Calculated properties

According to WC, Y2SSe2 [Immm] (+3% biaxial strain in the (100) plane) has a volume of 28.1 Å³/atom.

According to DD-RSH-CAM, HOF [#19] (pressurized to 1 GPa) has a theoretical smallest direct gap of 11.86 eV.